crystal  system  functional  remark  result
polar Pca2₁ phase of ZrO₂ with 6.25 cat.% Si  uniform cation-plane-crossing switching path through Pbcm (oxygen crosses), (111) film, ε_biax = -2%, one quasirandom Zr₃₀Si₂O₆₄ cell  HSE06 on r²SCAN+rVV10 geometries  not checked against measurements; the polar phase is strongly distorted  switching barrier 160.9 meV per formula unit
gaseous PMe2(SMe)  name: (methanethiolato)dimethylphosphine  ωB97M-V without VV10//ωB97X-D3(BJ)  -  dipole moment 0.67 D
bare (110) face of tungsten  reaction Hf(OtBu)4 → C16H35HfO4* + H* (by C-H scission; Hf(OtBu)4 = tetrakis(tert-butoxo)hafnium) at a full inhibitor layer of butanal (bound by butanal → C4H7O* + ½ H2; 4.0 per nm²), less one molecule per cell,, 1.48 nm² supercell  r²SCAN+rVV10  -  reacting C-H distance at the transition state 1.59 Å; reacting H-W distance at the transition state 1.81 Å; reacting C-W distance at the transition state 2.44 Å
Ti(CH3CH(CH2)O) adsorbed on Si/Ti-terminated C54-TiSi2(131) (axes a < b < c)  -  RPBE//rev-vdW-DF2  the same calculation in rev-vdW-DF2 missed its lab check  formation energy (against Ti(s), CH4(g), H2O(g) and H2(g)) 1.55 eV
wet-chemical scission of the organosilicate low-k model compound SiF₃–CH₃ at its Si–C bond by two molecules of HF in aqueous medium  with 3 extra water molecules treated explicitly, 1 mol L⁻¹ preassembled etchant, via an associative pathway  ωB97M-V/C-PCM//B3LYP-D4  this method missed its lab check  Gibbs energy barrier at 25 °C (largest rise from the reactants or any minimum reached first) 154.6 kJ/mol; log10 of the Eyring rate per bond in s⁻¹ (25 °C, 1 mol/L of preassociated etchant) -14.3
a-In–Ga–Zn–O with cation ratio In:Ga:Zn = 1:2:1  In atom (neighbours O at 2.15, 2.16, 2.19, 2.22, 2.27 and 2.29 Å; nearest metal Ga at 2.99 Å; 7.05 Å from the defect) at an O vacancy holding one H (charge 0; as H on metal; the missing O was bonded to 1 In and 2 Ga; nearest metals Ga at 1.9 Å, Ga at 1.9 Å, Zn at 3.0 Å, Ga at 3.1 Å and Ga at 3.2 Å)  HSE06 on r²SCAN geometries  not checked against measurements; a learned potential made the glass; this method's Ga and In couplings were 30 to 70% too small in two measured radicals; the isotropic part lacks core polarization; this form is never the stable one in HSE06  isotropic ¹¹⁵In hyperfine coupling 152 MHz; principal ¹¹⁵In hyperfine value (smallest in size) 148 MHz; principal ¹¹⁵In hyperfine value (middle in size) 148 MHz; principal ¹¹⁵In hyperfine value (largest in size) 159 MHz
fluorine substituting for oxygen in amorphous InGaZnO₄ with a low density of 5.24 g/cm³  O site originally coordinated by Zn (2.00 Å) and two In (2.04, 2.05 Å), EF at the CBM, referenced to ½F₂ and ½O₂  HISS  a learned potential made the glass; not checked against measurements; one site in one model  formation energy (charge +1) -0.71 eV; formation energy (charge -1) -0.10 eV
silicon (110) surface, fully hydrogen-terminated with one H per top Si atom, after adsorbing 1.6 HF per nm²  reaction HF(g) → HF(surface, split or whole), 1.25 nm² surface cell  HSE06//r²SCAN+rVV10  r2SCAN+rVV10 missed its lab check on metals; a rebuilt layer, which a real surface needn't reach  mean reaction energy (from zero up to this coverage) -0.80 eV; mean reaction energy (from 0.8 per nm² up to this coverage) -1.09 eV
methyl-terminated OSG (SiCOH) with Me/Si = 1.0 (Si₂₂C₂₂O₃₃H₆₆ cell)  one HCl molecule, at the limiting aperture of a single model cell, centered 1.46 Å from the closest atom of the undeformed glass, with a nearest contact of 2.29 Å from diffusant H to network H  transition-state theory on r²SCAN+rVV10  not checked against measurements; the glass is a bond-switching model; may hold only below about 10^5 Pa; the top is approximate, as no saddle converged; uncertain by an order of magnitude or more; a real film may be far more permeable  log10 of the permeability in mol/(m s Pa) (that cell's, dilute gas, 25 °C) -15.9
the gas-phase reaction SbBr3 + NH3 → SbBr2(NH2) + HBr  -  CCSD(T)//PBE0-D3(BJ)  not checked against measurements  reaction enthalpy at 298 K 74.1 kJ/mol
interstitial F at the coincidence interface of tetragonal WSi2(110) with N-terminated TiN(111)  one solute atom per 0.71 nm², matched at 4:9 surface cells, rotated by 0.2°, TiN strained by 1.2% and 0.4%  PBEsol  not checked against measurements; an idealized interface, with no sites tried inside the TiN  segregation energy from an interstitial site in bulk WSi2 (negative if bound) (most stable site) -5.76 eV
bare (111) face of copper  reaction AlH3(NMe3) → AlH3* + NMe3* (AlH3(NMe3) = trihydrido(trimethylamine)aluminium), 10 Pa gas pressure, 0.88 nm² cell  transition-state theory on r²SCAN+rVV10  this method missed its lab check on sticking probabilities; the product can fall back, so it assumes a further step that takes 1 s; the saddle may be that of another motion; with estimated vibrations  log10 of the net rate per site in s⁻¹, ignoring competing reactions (150 °C) -2.4; log10 of the net rate per site in s⁻¹, ignoring competing reactions (250 °C) -2.0; log10 of the net rate per site in s⁻¹, ignoring competing reactions (350 °C) -1.7; log10 of the net rate per site in s⁻¹, ignoring competing reactions (450 °C) -1.7
elementary step Nb(CH₃)₂Cl* + * → Nb(CH₃)₂* + Cl* on NbSi₂(10-12) with Si termination  -  rev-vdW-DF2  this method missed its lab check; the surface itself rearranges  activation barrier from the adsorbed reactant 0.67 eV
wurtzite GaN with Zn on 16.7% of the cation sites and Zr on 16.7% of the cation sites  stress-free, one quasi-random Ga32Zn8Zr8N48 cell, single domain  PBEsol  the same calculation in r2SCAN+rVV10 missed its lab check  piezoelectric constant d33 11.0 pm/V; piezoelectric constant d31 -4.3 pm/V; piezoelectric constant d15 -3.9 pm/V; piezoelectric constant d33,f of a clamped film (along c) 7.24 pm/V
bare Ru(0001)  reaction Ru(tmm)(CO)3 → Ru(tmm)(CO)2* + CO* (Ru(tmm)(CO)3 = tricarbonyl(trimethylenemethane)ruthenium) at a full inhibitor layer of ethanol (bound by EtOH → C2H5O* + ½ H2; 5.7 per nm²), 1.57 nm² cell  r²SCAN+rVV10  not checked against measurements; the inhibitors move aside, over an unknown barrier; the top may be a constrained point on the way into the layer  transition-state energy (relative to the separated reactants) 1.64 eV; shift of the transition-state energy by the inhibitor (inhibited less uninhibited surface, each at its best site) 5.58 eV
gaseous n-Si4H10  name: tetrasilane  ωB97M-V//ωB97X-D3(BJ)  -  Si 3p share of the extra electron's orbital in the relaxed anion 59 %; Si 3s share of the extra electron's orbital in the relaxed anion 26 %; H 1s share of the extra electron's orbital in the relaxed anion 9 %; share of the extra electron's orbital in the relaxed anion that lies outside the free atoms' occupied shells 6 %; root-mean-square radius of the extra electron's orbital in the relaxed anion 3.0 Å